Computed values

Within mBEEF, UCdO4 (Cmmm) is found to have a calculated widest gap in the density of states around EF of 2.141 eV and a calculated gap between the highest occupied and lowest unoccupied levels of 2.141 eV.

Within GAM, the v_P^{0} defect (site 1 of 4) in Ta3NbP4 (Pmm2) (32-site supercell, all Δμ = 0 relative to the elemental phases) (remark: doubtful: it includes the strain energy of another functional's geometry) is found to have a defect formation enthalpy ΔHf of 4.2 eV.

La6RuPt2Pd (R3) was studied in r2SCAN+SOC, where its electronic density of states near the Fermi level (within about 0.4 eV) equals 0.779 states/eV per atom.

A film, in (001) orientation, of Pt3AgCu8 (approximately 13 Å thick, {111} in cubic notation, with nickel replacing the outermost copper) was studied in hybrid DFT (HSE06) (remark: doubtful: the cells may differ in a second way, such as a distortion that only some of them made, so their differences needn't come from the stated change), where its electronic density of states near the Fermi level (within about 0.2 eV) equals 0.227 states/eV per atom.

Within DFT (r2SCAN), BaNiCu2 (11-20) (R3m) (8.3 Å thick) is found to have a γ_surf of 0.9 J/m².

The Cu_Al defect in CsCl-type ruthenium aluminide (1 in every 16 substituted) was studied in hybrid DFT (HSE06), where its electronic density of states near the Fermi level (within about 0.4 eV) equals 0.618 states/eV per atom.

Within r2SCAN+rVV10, Ga3As2Sb (110) (Cmc21) (12.1 Å thick) is found to have an ionisation energy of 5.1 eV.

Within HSE06+D3(BJ), the O_i^{0} defect in PtTiNb2S8 (P3m1) (36-site supercell, all Δμ = 0 relative to the elemental phases) (remark: doubtful: it includes the strain energy of another functional's geometry) is found to have a defect formation enthalpy ΔHf of -0.3 eV.

S substituting for Te (site 1 of 3) in a sheet of WMoSeTe3 (1 in 18) was studied in WC (remark: doubtful: it includes the strain energy of another functional's geometry), where its ΔE_sub equals -1.2 eV.

Within MS-PBEl, Ti2PtCuAl2 (P-6m2) is found to have an electronic density of states near the Fermi level (within about 0.4 eV) of 0.792 states/eV per atom.

Within DFT (LDA), TaPtSe3Te (Cm) is found to have an electronic density of states near the Fermi level (within about 0.2 eV) of 0.558 states/eV per atom.

The Zn_i^{0} defect in LaIr3Zn2 (P6/mmm) (36-atom host supercell) was studied in DFT (r2SCAN), where its max. displacement of host atoms equals 0.884 angstrom.

Pd7CuP2 (100) (I4/mmm) (3.9 Å thick) was studied in hybrid DFT (HSE06), where its calculated E_gap equals 0.0 eV.

Ag2HgGeS3Te (010) (Cm) (4.0 Å thick) was studied in DFT (PBEsol), where its ionisation energy equals 5.7 eV.

Within DFT (r2SCAN), the v_Al^{0} defect in YbCuAl2 (C2/m) (36-atom host supercell) is found to have an electronic density of states near the Fermi level (within about 0.4 eV) of 0.376 states/eV per atom.

Within MACE-MPA-0 (machine-learned potential), a neutral Ca vacancy (site 1 of 2) in Ca2SnBiO6 (R3) (30-atom cell, from the pure elements) is found to have a defect formation enthalpy ΔHf of 7.7 eV.

Within PET-OMat-S (machine-learned potential), SrPdSb (P63/mmc) is found to have a mean atomic volume of 28 Å³ per atom.

Within DFT (r2SCAN), the v_Ge^{0} defect (site 13 of 14) in SnGe14C (P3m1) (48-atom host supercell) is found to have an electronic density of states near the Fermi level (within about 0.4 eV) of 0.197 states/eV per atom.

In5Se (010) (Cm) (7.7 Å thick) was studied in DFT (LDA) (remark: doubtful: it includes the strain energy of another functional's geometry), where its γ_surf equals 0.5 J/m².

BTO (001) (C2/c) (11.9 Å thick) was studied in DFT (r2SCAN), where its ionisation energy equals 5.8 eV.

The Cd_Hf defect in HfNi2Si2 (I4/mmm) (1 in every 5 substituted) was studied in HISS, where its electronic density of states near the Fermi level (within about 0.4 eV) equals 0.313 states/eV per atom.

Au3Cu2 (Fmmm) was studied in DFT (PBEsol), where its mean atomic volume equals 15 Å³ per atom.

Within optPBE-vdW, indium(III) sulfide (11-20) (R-3c) (6.6 Å thick) is found to have an ionisation energy of 6.3 eV.

NpCuPO (100) (P4/nmm) (3.7 Å thick) was studied in DFT (PBEsol), where its γ_surf equals 1.4 J/m².

The (110) surface of Fe5Pt2PdNi2 (Pmmm) (8.5 Å film) was studied in EAM (force field), where its γ_surf equals 1.9 J/m².

Hf3Pt2PdZnIn2 (010) (Amm2) (19.3 Å thick) was studied in HSE03 (remark: doubtful: it includes the strain energy of another functional's geometry), where its γ_surf equals 1.8 J/m².

Within PBEsol+DMFT, PdGaF6 (P-1) is found to have a largest persistent d-electron local moment in the paramagnet of 0.897 Bohr magnetons and a largest instantaneous d-electron local moment of 1.155 Bohr magnetons.

S substituting for Cl in Cs2OsO2Cl4 (I4/mmm) (25% S) was studied in MS2, where its cell spin magnetic moment equals 1 Bohr magnetons and its largest on-site spin moment equals 0.372 Bohr magnetons.

Within HSE06+D3(BJ), a sheet of Pt3Se4Te2 (Cm) (1 layer) (remark: doubtful: it includes the strain energy of another functional's geometry) is found to have an E_f of -0.2 eV per atom.

Within DFT (PBEsol), the Sn_V defect in fcc vanadium dihydride (1 in every 16 substituted) is found to have a ΔE_sub of 5.0 eV.

Within DFT (PBEsol), a neutral Ca vacancy (site 1 of 2) in Ca3Pt4Ga4 (I-42m) (33-atom cell) is found to have an electronic density of states near the Fermi level (within about 0.4 eV) of 0.396 states/eV per atom.

The v_La^{0} defect in La2CrGa6 (Fm-3m) (36-atom host supercell) was studied in hybrid DFT (HSE06) (remark: not the ground state), where its electronic density of states near the Fermi level (within about 0.4 eV) equals 0.377 states/eV per atom and its spin polarization around the Fermi energy equals -9.08 %.